Bi3PSe3 (space group P21/m) by r2SCAN => bandgap (r2SCAN, SOC not included) 0.72 eV